crystal & case & theory & remark & result \\
\hline
the gas-phase ion-pair formation e⁻ + GeMe2Cl2 → GeMeCl2⁻ + CH3⁺ + e⁻ & - & CCSD(T)//ωB97X-D3(BJ) & not checked against measurements & thermodynamic threshold energy at 0 K 10.34 eV \\
HCOOH* + O* → HCOO* + OH* step on the (110) surface of Mo & - & optB88-vdW//rev-vdW-DF2 & not checked against measurements & reaction energy with each species adsorbed separately 0.00 eV \\
gaseous ruthenium tetroxide (RuO4) & Ru atom (bonded to 4 O), isolated gas-phase molecule & r2SCAN ΔSCF on r2SCAN+rVV10 geometries & its lab check passed, but lacked some of these elements; functionals disagree widely; less sure for a transition metal in a compound & core-level Ru 3d5/2 binding-energy shift (relative to Ru bonded to 10 C in gaseous RuCp2) 9.88 eV; initial-state part of the Ru 3d5/2 shift (relative to Ru bonded to 10 C in gaseous RuCp2) 8.72 eV; final-state (screening) part of the Ru 3d5/2 shift (relative to Ru bonded to 10 C in gaseous RuCp2) 1.16 eV \\
anatase TiO$_{2}$ supercell of 8 formula units with 1 Al and 1 Ta substituting for Ti & stress-free P$\bar{4}$2m cell, most stable atomic arrangement found, axes from the ideal anatase unit cell (a ≤ b) & DFT (PBEsol) & not checked against measurements & lattice parameter a 3.766 Å; b lattice parameter 3.766 Å; c-axis length 9.596 Å; cell volume divided by the number of formula units 34.03 Å³ \\